First-principles data

PET-OMAD-S (machine-learned potential) run on hexagonal Ti6AgTe2 (P-62m) finished: bulk modulus B0 = 122 GPa
SevenNet-0 (machine-learned potential) run on orthorhombic Zr2Sn (Cmmm) finished: bulk modulus B0 = 101 GPa
PET-OMat-S (machine-learned potential) run on monoclinic ScBrI2 (P21/m) (remark: doubtful: it relaxed to a cell whose proportions differ from the given one's by over 8%) finished: bulk modulus B0 = 4 GPa
DFT (PBEsol) run on monoclinic Pb5GeSe6 (C2/m) finished: bulk modulus B0 = 54 GPa
PET-OMat-S (machine-learned potential) run on NiCuPb2 (P-3m1) finished: bulk modulus B0 = 75 GPa
CHGNet 0.3.0 (machine-learned potential) run on orthorhombic VRuO4 (Cmmm) (remark: doubtful: it relaxed to a cell whose proportions differ from the given one's by over 8%) finished: bulk modulus B0 = 180 GPa
MACE-MPA-0 (machine-learned potential) run on Y6AlSnC2 (Fm-3m) finished: bulk modulus B0 = 80 GPa
DFT (PBEsol) run on monoclinic Ba2Sc2Ag2SeS5 (Cm) finished: bulk modulus B0 = 65 GPa
DFT (PBEsol) run on rhombohedral Hf2VC2 (R-3m) finished: bulk modulus B0 = 174 GPa
DFT (PBEsol) run on Fr2Rb4I5Br (C2/m) finished: bulk modulus B0 = 11 GPa
DFT (PBEsol) run on tetragonal BeCN2 (I-4m2) finished: bulk modulus B0 = 124 GPa
SevenNet-0 (machine-learned potential) run on monoclinic NaLi3Sr2O4 (Cm) finished: bulk modulus B0 = 65 GPa
MACE-MPA-0 (machine-learned potential) run on rhombohedral Ge4C (R3m) finished: bulk modulus B0 = 85 GPa
DFT (PBEsol) run on trigonal HfMoInN (P-3m1) finished: bulk modulus B0 = 167 GPa
SevenNet-l3i5 (machine-learned potential) run on orthorhombic LiMgAuSe2 (Pccm) finished: bulk modulus B0 = 25 GPa
DFT (PBEsol) run on rhombohedral Ti2W5 (R-3m) finished: bulk modulus B0 = 254 GPa